Computed values

Crystal, Symmetry, System, Method, Remark, Result
Sn6SiC, "P3m1, trigonal", -, DFT-PBEsol, -, average volume per atom 27.8 Å3/atom
Rb2LaBiS4, P2/m, -, DFT-HSE06, -, average volume per atom 29.7 Å3/atom
B2 NiMn, "Pm-3m, cubic", "+4.5% [001] uniaxial strain, lateral dimensions fixed", DFT (LDA), -, magnetization M 2.17 μB per atom
Cd8SeTe7, "P-4m2, tetragonal", -, DFT-r2SCAN, -, lattice parameter a 9.205 angstrom; c 6.494 angstrom; density 5.647 g/cc; ⟨dNN⟩ 2.785 angstrom
Mg3Rh2PtIn3, "P-62m, hexagonal", -, DFT (LDA), -, formation energy per atom -0.49 eV per atom
Pb2ZnO2Cl2, "C2/m, monoclinic", -, DFT (LDA), without LO-TO splitting, highest optical phonon frequency at Γ 577 cm^-1
Pt3Ag, I4/mmm, -, DFT-PBEsol, doubtful, Drude plasma frequency for light polarized along c 4.656 eV
Ti5Cu3, Im-3m, -, PET-OMAD-S (machine-learned potential), -, compression modulus 120 GPa
Pd7Cu, "Fm-3m, cubic", -, DFT-PBEsol, -, average volume per atom 14.2 Å3/atom
Ti2Pt2Ni2InAl, "P-4m2, tetragonal", at 3 GPa, DFT-PBEsol, -, average volume per atom 14.2 Å3/atom
La2ScRhZn2, "I4/mmm, tetragonal", -, WC, -, calculated band gap Eg 0.00 eV
TiIr, "P4/mmm, tetragonal", -, GAM, -, electronic density of states near the Fermi level (within about 0.2 eV) 0.995 states/eV per atom; average electron speed at the Fermi level 4.068 10⁵ m/s
VMoGe4, "C2/m, monoclinic", -, DFT-PBEsol, -, electronic density of states near the Fermi level (within about 0.2 eV) 0.398 states/eV per atom; VRH shear modulus G 128.6 GPa; modulus of elasticity (Hill average) 305.5 GPa; Poisson's ratio from the Hill-averaged bulk and shear moduli 0.188; aggregate compressional wave velocity VP 6.346 km/s; transverse wave speed cT in a polycrystalline solid 3.932 km/s
Mg4SSe3, Amm2, -, HISS, -, frequency of the highest optical mode at Γ in the computed cell 332.4 cm^-1
Mg3ZnSe2Te2, "R3m, rhombohedral", -, PET-OMat-S (machine-learned potential), -, formation energy per atom -0.94 eV per atom
Be3Cu5S6Se2, "P3m1, trigonal", -, MACE-MPA-0 (machine-learned potential), -, compression modulus 76 GPa